Simulation summary

LaAu₂In₂ (I4/mmm, no. 139)
functional: SOGGA
remark: doubtful: it includes the strain energy of another functional's geometry
formation energy: -0.6 eV per atom

Zr₂PS₂ (R3̄m, no. 166), iodine incorporated on the sulfur sublattice, on 1 of 14 sublattice sites
functional: rVV10
density of states within about 0.4 eV of the Fermi level: 0.349 states/eV per atom